DFT results

DFT-HSE06 gives As4N6O (Pnnm) a density of 3.784 g/cm³, a mean distance to the nearest neighbour of 1.730 Å, a lattice constant a of 6.401 Å, a lattice constant b of 7.399 Å, a lattice constant c of 7.407 Å and a mean distance from the As site to its 4 nearest neighbours of 1.757 Å.
LDA+U gives MnBi<sub>2</sub>FeO<sub>6</sub> (R-3, No. 148) a net magnetic moment of 0.70 μB per atom.
DFT-HSE06 gives CoNi<sub>5</sub>Al<sub>2</sub> (I4/mmm, No. 139) a net magnetic moment of 0.51 μB per atom.
PET-MAD-S 1.6 (machine-learned potential) predicts that InGaBi<sub>2</sub> (C2/m, No. 12) has a formation energy of 0.07 eV per atom.
DFT-r2SCAN predicts that Mg<sub>2</sub>Mn<sub>2</sub>S<sub>3</sub>Te (Cm, No. 8) (spins parallel) has a net magnetic moment of 1.25 μB per atom.
DFT-PBEsol predicts that FeCoNi<sub>6</sub> (Cmcm, No. 63) (+1% biaxial strain in the (010) plane) has a lattice constant a of 4.967 Å, a lattice constant b of 13.75 Å, a lattice constant c of 4.965 Å, a density of 9.149 g/cm³, a mean distance to the nearest neighbour of 2.442 Å and a shortest distance from Ni to its first shell of neighbours of 2.437 Å.
WC predicts that Ni5Sn (Cmmm) (+3% biaxial strain in the (001) plane) has a density of states within about 0.2 eV of the Fermi level of 1.457 states/eV per atom.
MACE-MPA-0 (machine-learned potential) gives ZrNbInC (P-3m1, No. 164) (remark: without LO-TO splitting) a highest zone-center phonon frequency of 508 cm⁻¹.
MS1 predicts that Sr<sub>2</sub>Au<sub>6</sub>In (Fm-3m, No. 225) has a volume of 23.6 Å³ per atom.
DFT-PBEsol gives YCo<sub>2</sub>Si<sub>2</sub> (I4/mmm, No. 139) (at 5 GPa) a density of states within about 0.2 eV of the Fermi level of 0.542 states/eV per atom.
DFT-HSE06 predicts that CrIr<sub>7</sub> (Fm-3m, No. 225) has a formation energy of -0.10 eV per atom.
DFT-HSE06 gives Zr<sub>8</sub>OsRu (P-1, No. 2) (-0.8% uniaxial strain along [001]) a volume of 20.7 Å³ per atom.